Calculated properties

Calculations on the (001) surface of Ti2TaSi2 (P4/mbm) with r²SCAN (remark: on the Ti side of (001), nearest to Ti) yield a dissociation barrier of adsorbed H₂O (r2SCAN) of 0.11 eV and a r²SCAN transition state energy for dissociative chemisorption of H₂O of -0.91 eV.

With r²SCAN, we obtain for Sr₄CuGa₃(001) (Pmm2, #25) (remark: on the second side of (001), O next to Sr, H to Ga and Sr) a dissociation barrier of adsorbed H₂O (r2SCAN) of 0.11 eV, a H₂O dissociated-state energy with the fragments next to each other (r2SCAN meta-GGA) of -2.10 eV and a r²SCAN transition state energy for dissociative chemisorption of H₂O of -0.669 eV.

Calculations on the (201) surface of Rh5Pb3 (Pbam) with r²SCAN (remark: on (201), next to Rh) yield a dissociation barrier of adsorbed H₂O (r2SCAN) of 0.80 eV, a ΔE‡_diss from H₂O(g) (r²SCAN) of 0.31 eV, a H₂O dissociated-state energy with the fragments next to each other (r2SCAN meta-GGA) of -0.17 eV and a r²SCAN transition state energy for dissociative chemisorption of H₂O of 0.31 eV.

With r²SCAN, we obtain for Hf₅Te₄(110) (I4/m, #87) (remark: on (110), next to Hf) a dissociation barrier of adsorbed H₂O (r2SCAN) of 0.87 eV, a ΔE‡_diss from H₂O(g) (r²SCAN) of 0.09 eV, a H₂O dissociated-state energy with the fragments next to each other (r2SCAN meta-GGA) of -1.57 eV and a r²SCAN transition state energy for dissociative chemisorption of H₂O of 0.089 eV.

With r²SCAN, we obtain for the (010) surface of Zr3GaC (Cmcm) (remark: on (010), nearest to Zr) a dissociation barrier of adsorbed H₂O (r2SCAN) of 0.21 eV and a r²SCAN transition state energy for dissociative chemisorption of H₂O of -0.862 eV.

With r²SCAN, we obtain for CsCl-type GdCd(110) (remark: on (110), nearest to Cd and Gd) a dissociation barrier of adsorbed H₂O (r2SCAN) of 0.39 eV, a H₂O dissociated-state energy with the fragments next to each other (r2SCAN meta-GGA) of -2.20 eV and a r²SCAN transition state energy for dissociative chemisorption of H₂O of -0.424 eV.

Calculations on the (100) surface of Ti3AlC4 (Pm-3m) with r²SCAN (remark: on the TiAlC2 side of (100), O next to Ti, H to C and Ti) yield a dissociation barrier of adsorbed H₂O (r2SCAN) of 0.38 eV and a r²SCAN transition state energy for dissociative chemisorption of H₂O of -0.323 eV.

With r²SCAN, we obtain for Hf₂NbIn(001) (P4/mmm, #123) (remark: on the Hf side of (001), next to Hf) a dissociation barrier of adsorbed H₂O (r2SCAN) of 0.14 eV.

Calculations on ScMg₃Au₂(010) (Pmc2₁, #26) with r²SCAN (remark: on (010), O next to Mg, H to Au and Mg) yield a dissociation barrier of adsorbed H₂O (r2SCAN) of 0.18 eV and a r²SCAN transition state energy for dissociative chemisorption of H₂O of -0.54 eV.

With r²SCAN, we obtain for Ta₂Nb₂Ru(110) (I4/mmm, #139) (remark: on (110), O next to Nb and Ta, H to Ta) a dissociation barrier of adsorbed H₂O (r2SCAN) of 0.18 eV and a r²SCAN transition state energy for dissociative chemisorption of H₂O of -0.68 eV.

With r²SCAN, we obtain for LaMg₃Sb₃(112̄3) (R3̄, #148) (remark: on (11−23), O next to Mg, H to Sb) a dissociation barrier of adsorbed H₂O (r2SCAN) of 0.77 eV, a H₂O dissociated-state energy with the fragments next to each other (r2SCAN meta-GGA) of -0.16 eV and a r²SCAN transition state energy for dissociative chemisorption of H₂O of -0.095 eV.

With r²SCAN, we obtain for the (130) surface of Zr3SnN (Cmcm) (remark: on (130), next to Zr) a dissociation barrier of adsorbed H₂O (r2SCAN) of 0.27 eV, a H₂O dissociated-state energy with the fragments next to each other (r2SCAN meta-GGA) of -2.78 eV and a r²SCAN transition state energy for dissociative chemisorption of H₂O of -0.685 eV.

With r²SCAN, we obtain for Li₁₅Sn₄(110) (I4̄3d, #220) (remark: on the second side of (110), nearest to Li) a dissociation barrier of adsorbed H₂O (r2SCAN) of 0.14 eV and a r²SCAN transition state energy for dissociative chemisorption of H₂O of -0.941 eV.

With r²SCAN, we obtain for L12 Pt₃In(111) (remark: on (111), next to Pt) a dissociation barrier of adsorbed H₂O (r2SCAN) of 0.91 eV, a ΔE‡_diss from H₂O(g) (r²SCAN) of 0.55 eV and a r²SCAN transition state energy for dissociative chemisorption of H₂O of 0.553 eV.

Calculations on hcp titanium(112̄0) with r²SCAN (remark: on (11−20)) yield a dissociation barrier of adsorbed H₂O (r2SCAN) of 0.30 eV, a r²SCAN transition state energy for dissociative chemisorption of H₂O of -0.668 eV and a H₂O dissociated-state energy with the fragments next to each other (r2SCAN meta-GGA) of -2.48 eV.

With r²SCAN, we obtain for the (001) surface of TaNbW (Fmm2) (remark: on the Ta side of (001), next to Ta) a dissociation barrier of adsorbed H₂O (r2SCAN) of 0.17 eV, a H₂O dissociated-state energy with the fragments next to each other (r2SCAN meta-GGA) of -3.26 eV and a r²SCAN transition state energy for dissociative chemisorption of H₂O of -0.488 eV.